Simulation summary

orthorhombic RbAg₂NbSe₄ (space group No. 40) was studied in r2SCAN+rVV10, where its shortest Nb–Se distance equals 2.41 Å, its shortest Ag–Se distance equals 2.60 Å and its shortest Rb–Se distance equals 3.53 Å. Within r2SCAN+U, monoclinic NaFe(SeO₄)₂ (space group No. 12) is found to have a Fe 3d PDOS per atom integrated over occupied states of 5.6, a band center ε_3d − E_VBM of occupied Fe states of -5.80 eV, a Se 4p PDOS per atom integrated over occupied states of 1.4, a band center ε_4p − E_VBM of occupied Se states of -5.47 eV, an O 2p PDOS per atom integrated over occupied states of 4.9 and a band center ε_2p − E_VBM of occupied O states of -2.43 eV. Within r2SCAN+U, monoclinic Ag₃MnO₄ (space group No. 15) is found to have an Ag 4d PDOS per atom integrated over occupied states of 9.8, a band center ε_4d − E_VBM of occupied Ag states of -3.21 eV, a Mn 3d PDOS per atom integrated over occupied states of 4.8, a band center ε_3d − E_VBM of occupied Mn states of -5.11 eV, an O 2p PDOS per atom integrated over occupied states of 4.9 and a band center ε_2p − E_VBM of occupied O states of -4.47 eV. Within DFT (r2SCAN), Pd4PtBi2 (space group C2/m) is found to have a C46 of -9.1 GPa. Within r2SCAN+rVV10, the 121Sb Mössbauer spectrum of Ca2YHfSb4 (space group P2/m) is found to have a mean IS (vs. InSb) of 1.06 mm/s. Within r2SCAN+rVV10, monoclinic LaAcTh₂As₄ (space group No. 10) is found to have a R at λ = 450 nm of 33 %, a R at λ = 550 nm of 31 %, a R at λ = 633 nm of 27 % and a R at λ = 650 nm of 26 %. Within DFT (r2SCAN), monoclinic Zr₂BeP (space group No. 11) is found to have an enthalpy of formation of -1.0 eV/atom. Within r2SCAN+rVV10, CuPdBr4 (space group C2/m) is found to have a magnetization M of 0.0 μ_B/atom.